Calculated properties

tetragonal Ga2Al3N4P (space group I-4m2) by HSE06 (remark: doubtful: it includes the strain energy of another functional's geometry) → ΔHf -1.0 eV per atom
tetragonal MnFe2Ni (space group P4mm) by PET-OMat-S (machine-learned potential) → ΔHf 0.0 eV per atom